Simulation summary

1. Fe3Ir (Pmmn), (100) surface, 8.0 Å film: LDA (remark: doubtful) DOS within ~0.2 eV of E_F 1.312 states/eV per atom, near-E_F spin polarization -15.64 %, maximum spin magnetic moment on a single atom 1.993 μB
2. Ba2CaFeO6 (Fm-3m), (110)-oriented surface, 5.8 Å thick film: PBEsol magnetic moment 0.2 μB per atom
3. Zr2PdAl2 (P4/mbm), (100)-oriented surface, 12.9 Å thick film: HSE06 DOS within ~0.2 eV of E_F 0.299 states/eV per atom
4. RbCo3O6, (010)-oriented slab, thickness: approx. 13 Å, indexing: ordered cell: LDA electron work function 5.7 eV
5. CoPd2Al3 (P4/mmm), (110)-oriented surface, 4.1 Å thick film: HSE06 (remark: doubtful: it includes the strain energy of another functional's geometry) surface energy per unit area 1.4 J/m²
6. TaW2Mo2 (R-3m), (0001)-oriented surface, 13.7 Å thick film: LDA (remark: doubtful: it includes the strain energy of another functional's geometry) surface energy per unit area 3.7 J/m²
7. CoGa3 (P42/mnm), (100)-oriented surface, 12.4 Å thick film: PBEsol mean nearest-neighbour distance 2.351 angstrom, film thickness t from the outermost nuclear positions 11.16 angstrom, minimum distance between any two atoms 2.289 angstrom
8. Al8C3N4 (R-3m): r²SCAN-L DOS within ~0.4 eV of E_F 0.092 states/eV per atom
9. La2Pd3InSi4 (P-4m2), Ag_{Pd} center (5-fold site), 1/12 substitution: MS-PBEl (remark: doubtful: it includes the strain energy of another functional's geometry) ΔE_sub 1.8 eV
10. YB6 (Pm-3m), Cl substituting for B, 1 in 24: vdW-DF3-opt1 (remark: doubtful: it includes the strain energy of another functional's geometry) ΔE_sub 3.8 eV
11. SnBr2 (P-3m1), two-dimensional crystal, 2 layers thick: r²SCAN+rVV10 electron affinity χ 4.2 eV
12. YSO (Cmce), neutral O interstitial, 36-atom cell, from the pure elements: HSE06 E_f -0.7 eV
13. Mg3Au2Ag2 (C2/m): HISS DOS within ~0.4 eV of E_F 0.226 states/eV per atom
14. Mg3Y3Cu2Ga (P-62m): r²SCAN DOS within ~0.4 eV of E_F 0.673 states/eV per atom
15. FeCo5Al6 (Cmmm), Fe_{Co}^0 center (site 2 of 3), periodic cell with 36 atoms: SG4 DOS within ~0.4 eV of E_F 0.561 states/eV per atom
16. Nb5WC2N4 (Imm2), Ta substituting for Nb (site 1 of 3), 1 in 10: PBEsol ΔE_sub 0.0 eV
17. half-Heusler ZrPdGe, (110)-oriented surface, 6.5 Å thick film: MACE-MPA-0+D3(BJ) (machine-learned potential) surface energy per unit area 2.0 J/m²
18. Ca3Sb2S4Te2 (R-3m), As_{S} center (next to 3 Ca and 3 Sb), 1/16 substitution: HSE06+D3(BJ) (remark: doubtful: the run may have ended in a false, metastable or unconverged electronic or spin state) ΔE_sub 2.2 eV
19. AlB2-type ScB2 (P6/mmm), C substituting for B, 1 in 16: SOGGA11 ΔE_sub 0.5 eV
20. CuSbTe (P213), I_{Te} center, 1/8 substitution: r²SCAN ΔE_sub 0.4 eV
21. Sr2ZrSnO6 (C2/m), V_{Sr}^0 center, 30-atom supercell, referenced to the pure elements: r²SCAN E_f 9.9 eV
22. Pt2Ni3Cu5 (P-6m2): r²SCAN (remark: doubtful: the cells may be in different spin or electronic states, so their differences needn't come from the stated change) DOS within ~0.4 eV of E_F 0.934 states/eV per atom
23. Sr3Pd3Ga2Sn (Amm2): r²SCAN+SOC (remark: doubtful: it includes the strain energy of another functional's geometry) alloy formation enthalpy from the P-62m parent compounds SrPdGa and SrPdSn 0.781 meV atom⁻¹
24. MnCo3B2 (Fmm2), neutral B vacancy, 36-atom cell, from the pure elements: HSE06 (remark: doubtful: it includes the strain energy of another functional's geometry) E_f 1.3 eV
25. Nb3Mo3SnGe (R3), Ge_{Sn}^0 center, periodic cell with 32 atoms: r²SCAN+SOC DOS within ~0.4 eV of E_F 0.433 states/eV per atom
26. KHBr2 (I4/mcm), Cl substituting for Br, 1 in 16: PBEsol ΔE_sub -0.4 eV
27. Ca6PtO8 (Fm-3m), O_{i}^0 center, periodic cell with 30 atoms: PBEsol median of the energy distribution of optical transitions 7.715 eV
28. cubic BaSi2, As_{Si} center, 1/16 substitution: r²SCAN+D3(BJ) (remark: doubtful: the moment doesn't fit the electron count, so bands are partly filled on this k-mesh) total spin magnetic moment of the cell 0.758 μB, maximum spin magnetic moment on a single atom 0.057 μB
29. Ca3Ir4Si4 (I-42m), Ag_{Ir} center, 1/12 substitution: PBEsol ΔE_sub 1.5 eV
30. Cs2AgCl (Cmcm), V_{Cl}^0 center, periodic cell with 40 atoms: r²SCAN calculated gap between the highest occupied and lowest unoccupied levels 0.000 eV
31. CuIn2AsS2 (I-4m2): HSE12 calculated E_gap 1.0 eV
32. CsSnSbBr6 (P312), (11-20)-oriented surface, 7.4 Å thick film: HSE06 calculated lowest direct bandgap 3.671 eV